Calculated properties

wurtzite CdSe in P6$_3$mc, no. 186 ((11$\bar{2}$0)-plane biaxial strain: +1.6%, cell clamped out of plane) was studied in DFT (PBEsol), where its average nearest-neighbor distance equals 2.662 Å, its shortest bond length from Cd to its first coordination sphere equals 2.662 Å and its first-shell Cd bond distance (max.) equals 2.673 Å.